Crystal	Space group	Method	Heat of formation [eV per atom]
CuLa5S4	Cm, monoclinic	r2SCAN	-2.0
BaO4Ru	I4_1/a, tetragonal	r²SCAN+rVV10	-1.8